When K$_2$YPuO$_4$ [P2/m, monoclinic] is calculated with r²SCAN, the sizes of spin moments (with spin-orbit coupling, Pu) is 4.20 μB.
We ran r²SCAN on Ca$_6$Mg$_5$Zn [Cmmm, orthorhombic] and found that its states at the Fermi level is 0.70 per eV per atom.
When V$_2$O$_3$F [Cmcm, orthorhombic] is calculated with r2SCAN+U, the elastic constant (C11) is 467 GPa, the elastic constant (C12) is 60.7 GPa, the elastic constant (C13) is 122 GPa, the elastic constant (C22) is 119 GPa, the elastic constant (C23) is 128 GPa and the elastic constant (C33) is 370 GPa.
We ran r2SCAN+rVV10 on C18H6Mg3O12 [R-3] and found that its volume is 10 Å³ per atom.
We ran r²SCAN on NiCuGa2 [Pnma] and found that its plasma frequency is 5.47 eV, its rms Fermi velocity is 7.64 ×10⁵ m/s, its resistivity times mean free path is 13.6 ×10⁻¹⁶ Ω m², its lowest plasma frequency is 4.28 eV, its highest plasma frequency is 7.29 eV and its resistivity times mean free path along best axis is 8.69 ×10⁻¹⁶ Ω m².
When Li$_3$V(HPO$_4$)(PO$_4$)(OH) [C2/m, monoclinic] is calculated with r2SCAN+U, the field gradient Vzz (V) is 7.76 ×10²¹ V/m², the field gradient's asymmetry (V) is 0.52, the quadrupole coupling size (V) is 9.75 MHz and the highest NQR line (V) is 2.03 MHz.
When SrCaAsCl [R3m] is calculated with r2SCAN+rVV10, the nearest neighbours (Ca–As) is 2.89 Å, the nearest neighbours (Sr–As) is 3.03 Å and the nearest neighbours (Sr–Cl) is 3.16 Å.
When Ba$_3$BiZr$_2$O$_9$ [P$\bar{3}$m1, trigonal] is calculated with r²SCAN, the site moments (Bi) is 0.14 μB.